The (11-20) surface of TaNbC2 [P-6m2] (5.6 Å film) was studied in GGA-PBE, where its E_vac − EF equals 3.84 eV.
Within GGA-PBE, a (001) slab of Rh (film 17.2 angstroms in thickness) is found to have an E_vac − EF of 5.08 eV. When Rh (Fm-3m) is measured, the work function is 4.68 eV (thermionic emission).
Within GGA-PBE, a (001) slab of Bi2 Ca1 [Cmcm, #63] (film 11.3 angstroms in thickness) is found to have an E_vac − EF of 3.76 eV.
A (110) slab of Al3 Cu2 In1 [Fmm2, #42] (film 8.6 angstroms in thickness) was studied in PBE+rVV10L, where its E_vac − EF equals 4.22 eV.
A (11-20) slab of C1 Ge1 Si2 [P3m1, #156] (film 5.2 angstroms in thickness) was studied in optB88-vdW, where its E_vac − EF equals 5.17 eV.
A (010) slab of Co1 Mn1 P1 [Pnma, #62] (film 3.4 angstroms in thickness) was studied in LDA, where its E_vac − EF equals 4.58 eV.
A (0001) slab of α-Zr (film 15.4 angstroms in thickness) was studied in optB88-vdW, where its E_vac − EF equals 3.79 eV. Measurements on Zr (α, P63/mmc) find a work function of 4.05 eV.
Within GGA-PBEsol, a (11-20) slab of Ge2 Sb1 V1 [R3m, #160] (film 3.6 angstroms in thickness) is found to have an E_vac − EF of 4.59 eV.
The (100) surface of rutile VO2 [P42/mnm] (11.3 Å film) was studied in GGA-PBEsol, where its E_vac − EF equals 5.73 eV. In experiments on VO2 (P21/c), the work function is 4.81 eV.
Within GGA-PBEsol, a (100) slab of Co1 Ni1 Pt1 [P4/nmm, #129] (film 6.6 angstroms in thickness) is found to have an E_vac − EF of 4.76 eV.
Within GGA-PBE, the neutral gallium vacancy (site 3 of 4) in a sheet of Ga4 In2 S5 Se1 (supercell of 36 atoms) (remark: doubtful) is found to have an E_vac − EF of 5.82 eV.
A (001) slab of B19 WIr (film 19.4 angstroms in thickness) was studied in GGA-PBE, where its E_vac − EF equals 5.07 eV.
A (010) slab of C1 N2 Nb1 Zr2 [Imm2, #44] (film 9.1 angstroms in thickness) was studied in r²SCAN, where its E_vac − EF equals 2.59 eV.
A sheet of TiS2 [P-3m1] (2 layers) was studied in LDA, where its E_vac − EF equals 6.08 eV.
A (010) slab of Ir1 O4 Ti1 [P2_1/c, #14] (film 4.6 angstroms in thickness) was studied in GGA-PBEsol, where its E_vac − EF equals 6.29 eV.
A (100) slab of In1 Ni2 Sb1 [Pmn2_1, #31] (film 5.8 angstroms in thickness) was studied in GGA-PBE, where its E_vac − EF equals 4.29 eV.